Computed values

At the AM05 level, MnPt4Ni4 intermetallic (I4/mmm, #139) shows a density of states within about 0.2 eV of the Fermi energy of 1.243 states/eV per atom, a DOS spin polarization near EF of -27.79 % and a maximum atom-resolved spin moment of 3.178 Bohr magnetons.
According to mBEEF, Ir4Rh5Ni (P4/mmm) (-1.5% uniaxial strain along [001]) has a density of states within about 0.2 eV of the Fermi energy of 1.131 states/eV per atom.
At the DFT-r2SCAN level, PbGe2C (P3m1) (on the lattice of SnGe2C) shows a density of states within about 0.2 eV of the Fermi energy of 0.277 states/eV per atom.
At the WC level, Pb2RuTaO6 (P4/mmm) shows a density of states within about 0.2 eV of the Fermi energy of 0.273 states/eV per atom, a DOS spin polarization near EF of -52.40 % and a maximum atom-resolved spin moment of 0.583 Bohr magnetons.
At the DFT-PBEsol level, Hf2Ir2Co2InPb (P-4m2, #115) (on the lattice of Hf2Ir2Co2InGa) shows a density of states within about 0.2 eV of the Fermi energy of 0.704 states/eV per atom.
At the DFT-r2SCAN level, MnNi7 intermetallic (Im-3m, #229) shows a density of states within about 0.2 eV of the Fermi energy of 1.023 states/eV per atom, a DOS spin polarization near EF of -71.17 % and a maximum atom-resolved spin moment of 3.698 Bohr magnetons.
At the rSCAN level, Ta4W2Mo3 intermetallic (P-3m1, #164) shows a density of states within about 0.2 eV of the Fermi energy of 0.594 states/eV per atom.
According to rev-vdW-DF2, SnPt2S2Se4 (P3m1, #156) has a density of states within about 0.2 eV of the Fermi energy of 0.147 states/eV per atom.
According to DFT-r2SCAN, the lanthanum zinc germanide LaZnGe (P63/mmc, #194) has a density of states within about 0.2 eV of the Fermi energy of 0.620 states/eV per atom, a Hill-averaged shear modulus GH of 58.34 GPa, a Young's modulus E in the Hill approximation of 139.9 GPa, a stiffness matrix element C11 of 172.0 GPa, a stiffness matrix element C12 of 42.78 GPa and a stiffness matrix element C13 of 38.47 GPa.
At the DFT (LDA) level, CoAu2In2 intermetallic (P3m1, #156) shows a density of states within about 0.2 eV of the Fermi energy of 0.778 states/eV per atom, a DOS spin polarization near EF of -42.04 % and a maximum atom-resolved spin moment of 0.824 Bohr magnetons.
At the DFT-PBEsol level, MnPt4Ni5 intermetallic (P4/m, #83) (remark: doubtful) shows a density of states within about 0.2 eV of the Fermi energy of 1.825 states/eV per atom and a DOS spin polarization near EF of -24.03 %.
At the DFT (LDA) level, Ti5WMn4 (P4/mmm) (at 8 GPa) shows a density of states within about 0.2 eV of the Fermi energy of 1.091 states/eV per atom.
At the DFT-r2SCAN level, the zirconium titanium iron arsenide Zr2Ti4FeAs2 (Amm2, #38) (on the lattice of Hf4Zr2FeAs2) shows a density of states within about 0.2 eV of the Fermi energy of 0.975 states/eV per atom.
At the DFT-r2SCAN level, FeAuSb4 (P2/m) (-1.5% biaxial strain in the (001) plane) shows a density of states within about 0.2 eV of the Fermi energy of 0.398 states/eV per atom, a strain energy Es of 6.425 meV per atom and a mean in-plane normal stress in the tension-positive convention of -3.099 GPa.
According to AM05, the yttrium titanium nitride YTi2N3 (I4/mmm, #139) has a density of states within about 0.2 eV of the Fermi energy of 0.412 states/eV per atom.
At the DFT-r2SCAN level, the cobalt palladium nickel silicide CoPdNi2Si4 (Pm, #6) (-1.5% biaxial strain in the (001) plane) shows a density of states within about 0.2 eV of the Fermi energy of 0.247 states/eV per atom, a strain energy Es of 5.794 meV per atom and a mean in-plane normal stress in the tension-positive convention of -4.927 GPa.
According to AM05, Rh2Pt7 intermetallic (Fmmm, #69) has a density of states within about 0.2 eV of the Fermi energy of 1.899 states/eV per atom.
According to DFT (LDA), 2H-TaSe2 (P63/mmc) (-3% uniaxial strain along [11-20]) has a density of states within about 0.2 eV of the Fermi energy of 0.816 states/eV per atom.
According to AM05, ScZrFeGe2 (C2/m) has a density of states within about 0.2 eV of the Fermi energy of 0.717 states/eV per atom.
At the r2SCAN+rVV10 level, Mg4ZrAg5 intermetallic (P4/mmm, #123) (+1% biaxial strain in the (110) plane, other dimensions held) shows a density of states within about 0.2 eV of the Fermi energy of 0.467 states/eV per atom.
According to DFT-HSE06, Ge2SiC (R-3m, #166) (at 2 GPa) has a density of states within about 0.2 eV of the Fermi energy of 0.111 states/eV per atom.
According to DFT-PBEsol, FePt2Pd intermetallic (Pmmm, #47) (on the lattice of FePt2Ni) has a density of states within about 0.2 eV of the Fermi energy of 1.002 states/eV per atom, a Fermi velocity averaged over the Fermi surface of 3.628 10⁵ m/s, a DOS spin polarization near EF of 8.30 %, a maximum atom-resolved spin moment of 2.843 Bohr magnetons and an atomic orbital magnetic moment (most magnetic element) of 0.072 Bohr magnetons.
According to HSE12, NbTaCo3Ir (R3m) (remark: doubtful: it relaxed to a cell whose proportions differ from the given one's by over 8%) has a density of states within about 0.2 eV of the Fermi energy of 0.477 states/eV per atom, a DOS spin polarization near EF of 22.30 % and a maximum atom-resolved spin moment of 1.993 Bohr magnetons.
According to optB88-vdW, the barium platinum germanide BaPtGe2 (R-3m, #166) (on the lattice of BaNiGe2) has a density of states within about 0.2 eV of the Fermi energy of 0.413 states/eV per atom and a Fermi velocity averaged over the Fermi surface of 6.257 10⁵ m/s.
According to DFT-PBEsol, Cu2Ni3Sn2 intermetallic (C2/m, #12) (+1.5% biaxial strain in the (001) plane) has a density of states within about 0.2 eV of the Fermi energy of 0.617 states/eV per atom, a strain energy Es of 3.157 meV per atom and a mean in-plane normal stress in the tension-positive convention of 2.297 GPa.
According to optB88-vdW, In4GaN4Sb (R3m) (on the lattice of In4AlN4Sb) has a density of states within about 0.2 eV of the Fermi energy of 0.141 states/eV per atom.
At the DFT (LDA) level, Ru3CoAl4 (I4/mmm) (+1.5% biaxial strain in the (110) plane, other dimensions held) shows a density of states within about 0.2 eV of the Fermi energy of 0.675 states/eV per atom, a strain energy Es of 8.929 meV per atom and a mean in-plane normal stress in the tension-positive convention of 7.020 GPa.
At the DFT-r2SCAN level, VMo3Au2 intermetallic (P1, #1) shows a density of states within about 0.2 eV of the Fermi energy of 0.682 states/eV per atom.
At the DFT-PBEsol level, FeCuGa2 intermetallic (P4/mmm, #123) (+1.2% uniaxial strain along [001]) shows a density of states within about 0.2 eV of the Fermi energy of 0.563 states/eV per atom, a Fermi velocity averaged over the Fermi surface of 4.037 10⁵ m/s, a DOS spin polarization near EF of -38.69 %, a maximum atom-resolved spin moment of 1.612 Bohr magnetons, a MCA energy (positive for easy-axis anisotropy) of 0.059 meV per atom and a MAE density (easy axis if positive) of 0.752 MJ/m³.
At the DFT (LDA) level, Nb5CuAl4 (P4/mmm) (+1.6% biaxial strain in the (110) plane) shows a density of states within about 0.2 eV of the Fermi energy of 0.586 states/eV per atom.
According to DFT-PBEsol, GaB3N2P2 (Pm, #6) has a density of states within about 0.2 eV of the Fermi energy of 0.171 states/eV per atom.
At the optB86b-vdW level, TiNi5 intermetallic (Cmmm, #65) shows a density of states within about 0.2 eV of the Fermi energy of 1.033 states/eV per atom.